DFT results

Task: estimate the SCAN result for N substituting for C (site 1 of 2) in W2C (P-31m) (1 in 9).
Answer: DOS near E<sub>F</sub> (about ±0.4 eV) 0.555 states/eV per atom

Q: What does r2SCAN+rVV10 give for a neutral argon interstitial (Ar<sub>i</sub>) in Cu<sub>2</sub>Th (P6/mmm, No. 191) (cell size N<sub>atoms</sub> = 36)?
A: The DOS near E<sub>F</sub> (about ±0.4 eV) is 0.648 states/eV per atom.